The recoil ejection of Al from the surface of uncovered Al(100) substrate (kick along the outward normal to the Al atom, which has 12 Al-Al bonds to the surface and lies 2.03 Å below the highest atom, 1.27 nm² cell at 0 K) was studied in r2SCAN, where its mean length of the Al-Al bonds anchoring it to the surface, before the kick equals 2.85 Å, its Bader effective charge of the struck aluminum atom before momentum transfer equals -0.03 e and its average QTAIM charge of the Al atoms directly bonded to it before the impulse equals 0.00 e.